Calculated properties

1. atomic Cl adsorbate/NiAl(110) (mixed Al/Ni termination): detailed balance with unit sticking on rev-vdW-DF2 (remark: this method missed its lab check on binding energies) log10 k_des (s⁻¹) at 200 °C -20.9, log10 k_des (s⁻¹) at 300 °C -14.8, log10 k_des (s⁻¹) at 400 °C -10.5
2. asymmetric 40.5° grain boundary (5 -14 3)/(-5 -13 6) (Σ23) in CsCl-type OsAl: RPBE (remark: not checked against measurements; a lower structure may exist) GB energy 1.43 J m-2
3. wurtzite Al0.67Sc0.33N with Si on 6.25% of the cation sites and compensating vacancies on 2.08% of the cation sites, stress-free, one quasi-random Al28Sc16Si3N48 cell: HSE06 on r2SCAN+rVV10 geometries (remark: this method missed its lab check) calculated E_gap (counting any defect levels) 3.7 eV
4. amorphous InGaZnO4 generated with a cooling rate of 3 K/ps, O atom (of those within 4 Å) whose 1s level changes most at interstitial H (charge -1): LAK ΔSCF on r2SCAN geometries (remark: not checked against measurements; a learned potential made the glass; without the cell's charged background, about 0.2 eV higher per unit of positive charge; most sites include a lasting rearrangement of the glass; most sites probably have a lower form) mean shift in O 1s core-electron binding energy (ΔCEBE) across 28 sites, measured from the oxygen average in the defect-free film -0.31 eV, O 1s chemical shift with respect to the average O 1s binding energy in the defect-free film, lowest of 28 sites -1.16 eV, O 1s core-level shift (CLS) from the mean O 1s BE of the defect-free film, maximum across 28 sites 0.75 eV, chemical shift of the O 1s binding energy with respect to its average in the defect-free film, averaged over the 3 O atoms bound to 2 Ga and 1 Zn -0.15 eV, O 1s core-level shift (CLS) averaged over the 5 sites with 2 In, 1 Ga and 1 Zn as bonded neighbours, referenced to the mean O binding energy in the defect-free film -0.11 eV, chemical shift of the O 1s binding energy with respect to its average in the defect-free film, averaged over the 4 O atoms bound to 1 In and 2 Ga -0.21 eV